trigonal MgLaPd2Ge2(10-10) surface in P-3m1, no. 164, film thickness 7.5 Å by HSE06 (remark: doubtful: it includes the strain energy of another functional's geometry) -> surface energy 1.41 J/m2
KNaSmTaO5 in P4/nmm, (100) surface, 11.3 Å film by PBEsol -> surface energy 0.76 J/m2